Calculated properties

crystal & symmetry & system & functional & remark & result \\
\hline
MoTiSi2 & Pmc21 & - & PET-MAD-S 1.6 (machine-learned potential) & - & V/N 14.2 Å³ per atom \\
MoTiCSi & R3m & - & LAK & doubtful: it includes the strain energy of another functional's geometry & ΔEf -0.35 eV per atom \\
NbTaLi2O6 & C2 & -1% uniaxial strain parallel to [010] & PBE0@PBE & - & calculated lowest direct band-gap energy E_dir 6.507 eV \\
AlGaP2 & P3m1 & - & GFN1-xTB (tight binding) & - & V/N 21.9 Å³ per atom \\